First-principles data

With DFT-HSE06, we obtain for AgCd2InSe4 [I-42m] a theoretical energy gap of 1.19 eV. With DFT-HSE06, we obtain for trigonal SrMg2Bi2 [P-3m1] a theoretical energy gap of 1.13 eV. With DD-r2SCANH, we obtain for tetragonal CaBeSiO4 [I-4] a theoretical energy gap of 9.44 eV. With DFT-HSE06, we obtain for monoclinic PbCdInF7 [Cm] a theoretical energy gap of 5.84 eV. With DFT-HSE06, we obtain for rhombohedral Ra3BiO3Br3 [R3m] a theoretical energy gap of 5.04 eV. Calculations on hexagonal KMo3S3 [P63/m] with HSEsol yield a theoretical energy gap of 0.00 eV. With DFT-HSE06, we obtain for cubic KHgF3 [Pm-3m] a theoretical energy gap of 2.27 eV. With DFT-r2SCAN, we obtain for orthorhombic Cs2ZrF6 [Pnnm] a theoretical energy gap of 7.64 eV.